Compound & Symmetry & Case & Theory & Remark & Substitution energy E$_{sub}$ [eV] \\
\hline
Ba3CaGe2O8 & P-3m1 & Se substituting for O (2-fold site), 1 in 16 & PBEsol & doubtful: two programs disagree under PBEsol & 3.05 \\
Pd$_2$Ge & No. 139 & Ga dopant on a Ge site, 1 in every 8 substituted & vdW-DF2 & doubtful: it includes the strain energy of another functional's geometry & -0.29 \\
AlCuSSe & No. 9 & P dopant on a S site, 1 in every 10 substituted & optB86b-vdW & doubtful: it includes the strain energy of another functional's geometry & 1.84 \\
ordered TaWS$_{3.5}$Te$_{0.5}$ & No. 1 & Nb dopant on a Ta site (4-fold site), 1 in every 4 substituted & HSE06+D3(BJ) & doubtful: it includes the strain energy of another functional's geometry & -0.06 \\
Ruddlesden-Popper Fe$_2$Sr$_3$O$_6$ & No. 139 & Cd dopant on a Fe site, 1 in every 8 substituted & r2SCAN & not the ground state & 1.31 \\
AgBC$_4$N$_4$ & No. 215 & Se dopant on a N site, 1 in every 16 substituted & r2SCAN+D3(BJ) & - & 2.88 \\
MoTl$_2$O$_4$ & No. 5 & vanadium dopant on a Mo site, 1 in every 4 substituted & WC & doubtful: it includes the strain energy of another functional's geometry & 0.17 \\
Ru$_2$Ba$_3$KO$_9$ & No. 164 & C dopant on an O site (5-fold site), 1 in every 18 substituted & PBEsol & not the ground state & 4.82 \\
GaAuSc & No. 157 & Li dopant on an Au site (next to 6 Ga and 3 Sc), 1 in every 9 substituted & OFR2 & doubtful: it includes the strain energy of another functional's geometry & 1.02 \\
KNbO3 & Amm2 & Cd substituting for K, 1 in 6 & AM05 & doubtful: it includes the strain energy of another functional's geometry & 3.18 \\
Y$_2$CI$_2$ & No. 166 & N dopant on a C site, 1 in every 7 substituted & rVV10 & - & -2.23 \\
rhombohedral Al4C3 & R-3m & Sb substituting for C (5-fold site), 1 in 27 & TM & doubtful: it includes the strain energy of another functional's geometry & 6.03 \\
In3N2P & Cc & Se substituting for P, 1 in 6 & SevenNet-l3i5 (machine-learned potential) & - & -0.67 \\
Ti$_4$Mg$_2$CN & No. 164 & B dopant on a C site, 1 in every 4 substituted & r2SCAN+rVV10 & - & 1.53 \\
Rh2CuGe & Fm-3m & Fe substituting for Rh, 1 in 16 & PET-OMat-S (machine-learned potential) & - & 1.05 \\
W$_3$Nb & No. 131 & Mn dopant on a Nb site, 1 in every 8 substituted & r2SCAN+rVV10 & - & 0.72 \\